Simulation summary

With vdW-DF-cx, we obtain for a neutral missing tin atom (v_Sn) (next to 3 Si and 1 Sn) in Sn₂Si₅ [No. 12] (42-atom supercell, Sn-rich conditions) (remark: doubtful: it includes the strain energy of another functional's geometry) an energy of formation of 2.54 eV.